{"compound": "Zr4NbHgCdTlB8", "space_group": "P31m", "method": "r²SCAN", "elongation of the equilibrium crystal shape": 1, "equilibrium crystal shape (ECS) flatness": 6.67, "relative area of the most exposed facet family in the Wulff construction [%]": 78, "weighted surface energy γ̄ (Wulff shape) [J/m²]": 0.71, "nanoparticle formation energy (size 5 nm) [eV atom⁻¹]": -0.625, "sphericity of the Wulff shape": 0.54}
{"compound": "(0001) BiClS13Ti6 surface", "space_group": "R3", "method": "r2SCAN+rVV10", "E_surf [J/m²]": 0.18}
{"compound": "(0001) BeOsSi surface", "space_group": "P3112", "method": "r²SCAN", "E_surf [J/m²]": 2.37}
{"compound": "HO3PSn", "space_group": "Cc", "method": "r2SCAN+rVV10", "bulk modulus B_0 [GPa]": 22}
{"compound": "LiAgSiS3", "space_group": "C2221", "method": "r²SCAN", "shear modulus μ [GPa]": 17, "Young's modulus (Y) [GPa]": 45}
{"compound": "Co2GeSiTa2", "space_group": "P-4m2", "method": "r²SCAN", "bulk modulus B_0 [GPa]": 212}
{"compound": "Cr4Mn4Mo4Si23", "space_group": "C2", "method": "r²SCAN", "average volume per atom [Å³ per atom]": 12.3}
{"compound": "AgBa32F16O48Y15", "space_group": "Cm", "method": "r²SCAN", "net magnetization [μ_B/atom]": 0.02}
{"compound": "B2Cd2Rh5Si", "space_group": "P2/m", "system": "no spin", "method": "r²SCAN", "E_form [eV atom⁻¹]": -0.40}
{"compound": "GeMoO5", "space_group": "P4/n", "method": "r2SCAN+U", "net magnetization [μ_B/atom]": 0.00}
{"compound": "As3Be2SbSi2", "space_group": "P1", "system": "H in an interstitial position", "method": "r2SCAN, against HSE06's band edges", "donor ionisation energy (E_C − E_D) [eV]": 0.81, "deepest defect level measured from the nearest band edge [eV]": 0.62, "acceptor level position above E_v [eV]": 0.62, "ΔE_form(H_i, q = +1) at the VBM [eV]": 1.34}
{"compound": "Al2C3Y2", "space_group": "R-3m", "method": "r²SCAN", "remark": "the magnetic order is undecided", "maximum local magnetic moment [Bohr magnetons]": 0.18, "μ_0M_s [T]": 0.03, "absolute value of the spin polarization at E_F [%]": 30}
{"compound": "BiO6ScSn", "space_group": "P321", "method": "r2SCAN+rVV10", "shear modulus μ [GPa]": 76, "Young's modulus (Y) [GPa]": 198}
{"compound": "(101) FNbO3Sn surface", "space_group": "Pna21", "method": "r²SCAN", "E_surf [J/m²]": 0.62}
{"compound": "InLa2O2", "space_group": "I4/mmm", "method": "r²SCAN", "net magnetization [μ_B/atom]": 0.00}
{"compound": "Al6Ge5", "space_group": "R-3c", "method": "HSE", "computed energy band gap [eV]": 0.84}
{"compound": "(100) As2Co2Ge4Pt surface", "space_group": "P21/c", "method": "r²SCAN", "workfunction [eV]": 4.49}
{"compound": "GeSiW", "space_group": "I4mm", "method": "r²SCAN", "mass per unit volume [g cm⁻³]": 11.07, "ΔE vs. competing phases [meV per atom]": 94, "cohesive energy per atom [eV atom⁻¹]": 5.57, "N(E_F) [per eV per atom]": 0.08}
{"compound": "CsLi11Nb12O24", "space_group": "P-3", "method": "r²SCAN", "computed energy band gap [eV]": 0.40}
{"compound": "BF8Sb", "space_group": "Cmcm", "method": "rev-vdW-DF2", "net magnetization [μ_B/atom]": 0.00}
{"compound": "Se27Zn26Zr", "space_group": "F-43m", "method": "r2SCAN+rVV10", "mass per unit volume [g cm⁻³]": 5.29, "ΔE vs. competing phases [meV per atom]": 50, "cohesive energy per atom [eV atom⁻¹]": 3.07}
{"compound": "MgO5Sb2", "space_group": "P-1", "method": "r²SCAN", "mass per unit volume [g cm⁻³]": 4.35, "ΔE vs. competing phases [meV per atom]": 217, "cohesive energy per atom [eV atom⁻¹]": 4.34}
{"compound": "C8Sn2Ti7V2", "space_group": "P-3m1", "method": "r²SCAN", "shear modulus μ [GPa]": 144, "Young's modulus (Y) [GPa]": 345}
{"compound": "B5C2Li2N3", "space_group": "C2221", "method": "HSE", "computed energy band gap [eV]": 2.90}